- trigonal CaAg₂S₂ (P3̄m1, no. 164): HISS calculated direct gap Eg,dir 2.353 eV